compound & space group & case & theory & result \\
\hline
monoclinic GaIn$_5$PSb$_2$As$_3$ & Cm & - & PBE & volume 30.2 Å³ per atom \\
cubic LaH$_3$ & - & (110) slab, 5.8 Å film & PET-OMat-S (machine-learned potential) & surface energy 0.86 J/m² \\